Calculated properties

Formula & Space group & System & Theory & Result & lab value \\
\hline
orthorhombic HfO$_{2}$ & Pmn2$_{1}$ & - & GGA-PBEsol & frequency of the lowest Γ-point optical mode (negative values denote imaginary frequencies) 116.2 1/cm; direction-averaged optical dielectric constant 5.113; n$_{avg}$ (long-wavelength limit, mean over directions) 2.261 & HfO2 (phase not stated): electronic permittivity = 4 (from refractive index squared), refractive index = 1.95 (infrared) \\
orthorhombic Cr$_{2}$Ir & Cmcm & strained +1.12% in shear between [100] and [010] & GGA-PBEsol & frequency of the lowest Γ-point optical mode (negative values denote imaginary frequencies) 104.4 1/cm & - \\
Al5P4Sb & I-4 & - & GGA-PBEsol & frequency of the lowest Γ-point optical mode (negative values denote imaginary frequencies) 111.3 1/cm; direction-averaged optical dielectric constant 9.310; κ$_{l}$,avg (300 K) 24.64 W/(m·K); κ$_{lat}$ ⊥ c at room temperature 24.91 W/(m·K); κ$_{L}$,c(300 K) 24.08 W/(m·K); mean phonon thermal conductivity κ$_{ph}$ at room temperature, excluding phonon-isotope scattering 24.84 W/(m·K) & - \\
InB3N2As2 & P3m1 & - & GGA-PBEsol & frequency of the lowest Γ-point optical mode (negative values denote imaginary frequencies) -93.77 1/cm & - \\
triclinic KGaSiSeS$_{3}$ & P1 & - & GGA-PBEsol & frequency of the lowest Γ-point optical mode (negative values denote imaginary frequencies) 50.00 1/cm; direction-averaged optical dielectric constant 4.766; n$_{avg}$ (long-wavelength limit, mean over directions) 2.183 & - \\
rhombohedral Cs$_{2}$FBr & R$\bar{3}$m & - & r²SCAN & frequency of the lowest Γ-point optical mode (negative values denote imaginary frequencies) 48.53 1/cm & - \\
tetragonal Ru$_{6}$ZnSi & P4/mmm & - & GGA-PBEsol & frequency of the lowest Γ-point optical mode (negative values denote imaginary frequencies) 86.69 1/cm & - \\
cubic ZrCuIn & F$\bar{4}$3m & - & GGA-PBEsol & frequency of the lowest Γ-point optical mode (negative values denote imaginary frequencies) 176.5 1/cm & - \\
tetragonal SrGe$_{2}$Bi & P4/mmm & - & PET-MAD-S 1.6 (machine-learned potential) & frequency of the lowest Γ-point optical mode (negative values denote imaginary frequencies) -96.12 1/cm & - \\
trigonal Ta$_{2}$WSiC$_{4}$ & P3m1 & biaxially strained by +0.8% in the (0001) plane & MACE-MPA-0 (machine-learned potential) & frequency of the lowest Γ-point optical mode (negative values denote imaginary frequencies) 51.64 1/cm & - \\
Ti3S5Se & P3m1 & - & rVV10 & frequency of the lowest Γ-point optical mode (negative values denote imaginary frequencies) 22.35 1/cm & - \\
tetragonal NaCl$_{2}$ & I4/mmm & - & PBEsol+D3(BJ) & frequency of the lowest Γ-point optical mode (negative values denote imaginary frequencies) 34.36 1/cm & - \\
tetragonal AgCu$_{2}$PSe$_{4}$ & I$\bar{4}$2m & - & GGA-PBEsol & frequency of the lowest Γ-point optical mode (negative values denote imaginary frequencies) 16.92 1/cm & - \\
Sn2P2Te5 & P-3m1 & - & BEEF-vdW & frequency of the lowest Γ-point optical mode (negative values denote imaginary frequencies) -100.5 1/cm & - \\
tetragonal Zr$_{2}$CuGe & P4/mmm & - & HSEsol & frequency of the lowest Γ-point optical mode (negative values denote imaginary frequencies) 77.43 1/cm & - \\
orthorhombic Sn$_{2}$Si$_{2}$CGe$_{3}$ & Amm2 & under uniaxial strain of -4.5% in the [001] direction & r²SCAN & frequency of the lowest Γ-point optical mode (negative values denote imaginary frequencies) 51.61 1/cm & - \\
rhombohedral In$_{2}$PBi & R3m & - & GGA-PBEsol & frequency of the lowest Γ-point optical mode (negative values denote imaginary frequencies) 18.48 1/cm & - \\
BaGeAs2O8 & C2/m & -1% biaxial strain in the (001) plane & SevenNet-l3i5+D3(BJ) (machine-learned potential) & frequency of the lowest Γ-point optical mode (negative values denote imaginary frequencies) 66.17 1/cm & - \\
Cu2GaAlS3Se & P1 & on the lattice of Cu2InAlS3Se & PET-MAD-S 1.6 (machine-learned potential) & frequency of the lowest Γ-point optical mode (negative values denote imaginary frequencies) 69.70 1/cm & - \\
tetragonal BaSrIn$_{2}$ & P4/mmm & - & PET-MAD-S 1.6 (machine-learned potential) & frequency of the lowest Γ-point optical mode (negative values denote imaginary frequencies) 66.39 1/cm & - \\
rhombohedral CsInCl$_{2}$ & R$\bar{3}$m & - & GGA-PBEsol & frequency of the lowest Γ-point optical mode (negative values denote imaginary frequencies) 28.85 1/cm; direction-averaged optical dielectric constant 3.483; n$_{avg}$ (long-wavelength limit, mean over directions) 1.866; double refraction (n$_{e}$ − n$_{o}$) -0.073 & - \\
rhombohedral Ca$_{2}$PtCu$_{3}$ & R$\bar{3}$m & - & GGA-PBEsol & frequency of the lowest Γ-point optical mode (negative values denote imaginary frequencies) 115.6 1/cm; phonon-limited basal-plane resistivity at room temperature 19.58 μΩ·cm; phonon-limited resistivity along the c axis at room temperature 23.96 μΩ·cm; electron-phonon coupling parameter 0.299; electron mean free path at room temperature 8.965 nm & - \\
ThCr2Si2-type LaNi$_{2}$As$_{2}$ & - & +1.5% biaxial strain in (001), no Poisson relaxation & GGA-PBEsol & frequency of the lowest Γ-point optical mode (negative values denote imaginary frequencies) -40.52 1/cm & - \\
monoclinic RbKLiAs & P2$_{1}$/m & - & r²SCAN & frequency of the lowest Γ-point optical mode (negative values denote imaginary frequencies) 52.99 1/cm & - \\
tetragonal TaNi & P4/nmm & - & EAM (force field) & frequency of the lowest Γ-point optical mode (negative values denote imaginary frequencies) 109.4 1/cm & - \\
rhombohedral CaZrBi$_{2}$ & R$\bar{3}$m & under uniaxial strain of -1.2% in the [1$\bar{1}$00] direction & GGA-PBEsol & frequency of the lowest Γ-point optical mode (negative values denote imaginary frequencies) 86.18 1/cm & - \\
tetragonal Lu$_{2}$PdAg & P4/mmm & under uniaxial strain of +0.5% in the [110] direction & HSE & frequency of the lowest Γ-point optical mode (negative values denote imaginary frequencies) 63.63 1/cm & - \\
α-BeO & - & biaxially strained by +1% in the (10$\bar{1}$0) plane & GGA-PBEsol & frequency of the lowest Γ-point optical mode (negative values denote imaginary frequencies) 319.4 1/cm; direction-averaged optical dielectric constant 3.130; n$_{avg}$ (long-wavelength limit, mean over directions) 1.769 & unstrained BeO (P63mc): electronic permittivity = 2.95 (square of refractive index); unstrained BeO (wurtzite, P63mc): refractive index = 1.73 (at 589 nm, 293 K) \\
tetragonal Zr$_{2}$ZnGe & P4/mmm & - & GGA-PBEsol & frequency of the lowest Γ-point optical mode (negative values denote imaginary frequencies) 96.83 1/cm & - \\
tetragonal YTa$_{2}$Ge$_{2}$ & I4/mmm & - & GGA-PBEsol & frequency of the lowest Γ-point optical mode (negative values denote imaginary frequencies) 129.8 1/cm; phonon-limited basal-plane resistivity at room temperature 9.669 μΩ·cm; phonon-limited resistivity along the c axis at room temperature 25.75 μΩ·cm; electron-phonon coupling parameter 0.195; electron mean free path at room temperature 15.73 nm & - \\
SrCa5Te6 & C2/m & - & GGA-PBEsol & frequency of the lowest Γ-point optical mode (negative values denote imaginary frequencies) 66.79 1/cm; direction-averaged optical dielectric constant 6.755; n$_{avg}$ (long-wavelength limit, mean over directions) 2.599 & - \\
tetragonal InGa$_{3}$As$_{4}$ & I$\bar{4}$2m & under 1.5 GPa & GGA-PBEsol & frequency of the lowest Γ-point optical mode (negative values denote imaginary frequencies) 61.19 1/cm & - \\